With rev-vdW-DF2, we obtain for the band of the wag of CH2 bonded to two C (mixed with the twist of CH2 bonded to two C; 4 modes per cell) at the reacting site after the step O-H* + Ir(EtCp)(cod) → O-Ir(cod)* + EtCpH (cod = 1,5-cyclooctadiene) on hydroxylated (101) face of α-cristobalite SiO2 with 4.9 OH nm⁻² present as single silanols (A_cell = 1.6 nm²) (remark: not checked against measurements; the product may have lower forms) an IR band intensity per simulation cell (electric field along the surface normal) of 0.6 km/mol.